According to MVS, a (100) surface slab of Pd8SbTe2 (around 7 Å in thickness, indices relative to the ordered structure's axes, outermost Te exchanged for S) has a calculated bandgap energy of 0.00 eV.
According to HSE, SrMgPd2Hg (F222) has a calculated bandgap energy of 0.00 eV.
According to HSE, monoclinic Ba4PoI4 (C2/m) has a calculated bandgap energy of 0.00 eV.
According to HSE, tetragonal Al2SrTe4(100) surface (I422) (4.1 Å thick film) has a calculated bandgap energy of 2.97 eV.
According to HISS, tetragonal RuLaGe (P4/nmm) has a calculated bandgap energy of 0.00 eV.
According to GGA-PBEsol, the (10-10) surface of La2Zn3Al6 (P-62m) (13.4 Å film) has a calculated bandgap energy of 0.00 eV.
According to HSE, a (10-10) surface slab of CuNi2Co2 (around 8 Å in thickness, indices relative to the ordered structure's axes, outermost Ni exchanged for Pt) has a calculated bandgap energy of 0.00 eV.
At the HSE12s level, the (10-10) surface of ZrRhGa (P-62m) (12.5 Å film) shows a calculated bandgap energy of 0.00 eV.
According to rVV10, a 2D slab of trigonal ordered ZrSe0.5Te1.5 (P-3m1) (layer count 3) has a calculated bandgap energy of 0.00 eV.
At the HSE level, orthorhombic CoTa(110) surface (Cmcm) (4.2 Å thick film) shows a calculated bandgap energy of 0.00 eV.
According to HSE, orthorhombic Ag2SeO4(001) surface (Fddd) (6.3 Å thick film) has a calculated bandgap energy of 3.12 eV.
According to DFT-LDA, a (100) surface slab of TiY8 (approx. thickness: 10 Å, orientation: {110} (parent cubic basis)) has a calculated bandgap energy of 0.00 eV.
At the HSE06+D3 level, monoclinic ordered InSe0.75S0.25 (Pm) shows a calculated bandgap energy of 1.35 eV.
At the LAK level, monoclinic CdPb2O2Cl2 (C2/m) shows a calculated bandgap energy of 2.89 eV.
According to r2SCAN+D3(BJ), a 2D slab of trigonal V2Pd3S8 (P-3m1) (layer count 2) has a calculated bandgap energy of 1.51 eV.
At the SCAN level, trigonal Fe3LaSr2O9 (P-3m1) shows a calculated bandgap energy of 0.00 eV.